DFT results

RuTiTe in F$\bar{4}$3m, no. 216 ((111)-plane biaxial strain: +1.5%) was studied in PBE, where its harmonic mean of the directional hole effective masses equals 0.561 m_0, its elastic strain energy equals 5.578 meV/atom and its avg. in-plane stress (+ = tension) equals 3.069 GPa.
Within PBEsol, Ge5HfN8 in Pm (remark: doubtful) is found to have a harmonic mean of the directional hole effective masses of 1.446 m_0.
ZrHf$_{3}$O$_{8}$ in P1, no. 1 ([010], [001] shear strain component = +1.5%) was studied in r2SCAN (remark: doubtful), where its harmonic mean of the directional hole effective masses equals 2.537 m_0.
1T-HfS2 in P-3m1 (-1% uniaxial strain along [1-100]) was studied in PBE+D3(BJ), where its harmonic mean of the directional hole effective masses equals 0.665 m_0, its elastic strain energy equals 1.008 meV/atom and its longitudinal stress in uniaxial tension (+) or compression (−) equals -1.413 GPa.